Task: estimate the r²SCAN result for pyrochlore Mn2Er2O7.
Answer: modulus of elasticity in shear 126 GPa and Young's modulus 319 GPa

Q: What does r²SCAN give for Sm2Mg2Zn15 (R-3m)?
A: The modulus of elasticity in shear is 58 GPa and the Young's modulus is 141 GPa.

Experimentally, PbZr0.5Ti0.5O3 (alloy) has a shear modulus of 30 GPa (ceramic, sample possibly porous).
Task: estimate the r2SCAN+U result for ordered PbZr0.5Ti0.5O3 (P4mm).
Answer: modulus of elasticity in shear 47 GPa and Young's modulus 123 GPa

Q: What does r²SCAN give for AlNb3N (Cmcm)?
A: The modulus of elasticity in shear is 96 GPa and the Young's modulus is 250 GPa.

Q: What does r²SCAN give for Al4MnGd (Cmcm)?
A: The modulus of elasticity in shear is 51 GPa and the Young's modulus is 127 GPa.

Q: What does PBEsol give for Zr4HfN6 (Cmcm)?
A: The modulus of elasticity in shear is 111 GPa and the Young's modulus is 290 GPa.

Task: estimate the r2SCAN+U result for Li4Mn3Ti2O10 (P-1).
Answer: modulus of elasticity in shear 62 GPa and Young's modulus 154 GPa

Q: What does r2SCAN+rVV10 give for SiSe2 (P21/c)?
A: The modulus of elasticity in shear is 11 GPa and the Young's modulus is 27 GPa.

Q: What does r2SCAN+rVV10 give for Tl3Er5 (I4/mcm)?
A: The modulus of elasticity in shear is 40 GPa and the Young's modulus is 99 GPa.

Q: What does r²SCAN give for MgCu2SiSe4 (I-42m)?
A: The modulus of elasticity in shear is 26 GPa and the Young's modulus is 70 GPa.

Q: What does r²SCAN give for BeBa2N2 (I4/mmm)?
A: The modulus of elasticity in shear is 16 GPa and the Young's modulus is 45 GPa.

Q: What does r2SCAN+rVV10 give for GaKGeSe4 (Pnnm)?
A: The modulus of elasticity in shear is 12 GPa and the Young's modulus is 30 GPa.